DFT results

formula	symmetry	method	conduction-band effective mass [m₀]
PbBa2GeO6	P21	HSE	0.56